Simulation summary

Cr2Fe3Ni4 (C2/m) was studied in DFT-PBEsol (remark: doubtful), where its net magnetization equals 0.52 μB per atom.